| Compound | Case | Functional | Remark | Result |
|---|---|---|---|---|
| α-cristobalite SiO2(101) with 4.9 single silanols per nm² | band of the Si-O stretch of OH bonded to Hf and Si (mixed with the motion of the slab's own bonds; one mode per cell) at the reacting site after the step Hf-O-H* + SiCl4 → Hf-O-SiCl3* + HCl (earlier: HfCl4 binds at O-H and loses Cl as HCl, then H2O replaces the grafted group's Cl with OH, releasing HCl (three times)), 1.6 nm² cell | r2SCAN+rVV10 | not checked against measurements; the product may have lower forms | IR intensity per cell with the field normal to the surface 52 km/mol |
| β-Si3N4(0001) with 6.0 NH2 and 6.0 NH per nm² | band of the antisymmetric N-H stretch of weakly hydrogen-bonded NH2 bonded to Si (4 modes per cell) at the reacting site before the step N-MoF5* + N2H4 → N-MoF4(NHNH2)* + HF (earlier: MoF6 binds at N-H and loses F as HF; one surface proton had also moved), 1.5 nm² cell | DFT (PBEsol) | not checked against measurements | IR intensity per cell with the field normal to the surface 30 km/mol |
| (001) face of silicon (2×1 structure, rest of the surface covered with H) | band of the Si-H stretch of SiH2 bonded to Cl and Ge (2 modes per cell) at the reacting site after the step SiH2Cl2(g) → SiH2Cl* + Cl* (at neighbouring atoms of two dimers in one row (bare Ge and bare Ge)), 2.4 nm² per periodic cell | DFT (PBEsol) | not checked against measurements; the product may have lower forms; rough, from few k-points | per-cell infrared absorption intensity summed over x and y in the surface plane 160 km/mol |
| (2×1)-reconstructed Ge(100) surface with each dimer capped by one OH and one H and all OH on the same side of the row | band of the antisymmetric C-H stretch of CH3 bonded to N (the 2nd highest in wavenumber of 3 such; one mode per cell) at the reacting site after the step O-H* + Hf(NEtMe)4 → O-Hf(NEtMe)3* + HNEtMe, 1.3 nm² per periodic cell | r2SCAN+rVV10 | not checked against measurements; this method's intensities are noisy on Si and Ge, and weak ones by twofold or more; the product may have lower forms | IR intensity per cell with the field normal to the surface 0.2 km/mol |